{"compound": "Co₂Ag₂Rh₃", "space_group": "Cm, no. 8", "method": "PBEsol+DMFT", "largest long-lived d-shell local moment in the paramagnetic state [Bohr magnetons]": 1.258, "largest unscreened (instantaneous) d-shell local moment [Bohr magnetons]": 1.781, "quasiparticle mass renormalization": 2.420}
{"compound": "europium oxybromide", "space_group": "R-3m, no. 166", "method": "DFT-HSE06", "net spin moment [μB/atom]": 2.00}
{"compound": "MoCo3SiGe3", "space_group": "P1", "system": "at 2.5 GPa", "method": "DFT-r2SCAN", "unit cell dimension a [Å]": 4.647, "cell length b [Å]": 4.665, "lattice parameter c [Å]": 4.675, "density [g/cm^3]": 8.502, "average distance from each atom to its closest neighbor [Å]": 2.347, "shortest Mo–X distance (X in the first shell) [Å]": 2.433}
{"compound": "MnFe₂Al₃", "space_group": "P4/mmm, no. 123", "method": "DFT-PBEsol", "remark": "without LO-TO splitting", "highest Γ-point phonon frequency [cm-1]": 355}
{"compound": "IGZO", "space_group": "R3m, no. 160", "system": "+1.5% (11-20) biaxial strain", "method": "BLYP", "m_h* (harmonic average over directions) [m_e]": 0.903, "energy relative to the unstrained structure [meV atom⁻¹]": 3.870, "mean in-plane stress (negative in compression) [GPa]": 3.353}
{"compound": "sodium niobate", "space_group": "Pm-3m, no. 221", "system": "4 GPa", "method": "DFT-HSE06", "remark": "doubtful", "m_h* (harmonic average over directions) [m_e]": 1.471}
{"compound": "Y₃Fe₃Sn", "space_group": "Cmcm, no. 63", "method": "DFT-PBEsol", "remark": "without LO-TO splitting", "highest Γ-point phonon frequency [cm-1]": 322}
{"compound": "V₂Mn₃Co", "space_group": "R-3m, no. 166", "method": "DFT-PBEsol", "ΔE_f [eV per atom]": -0.14}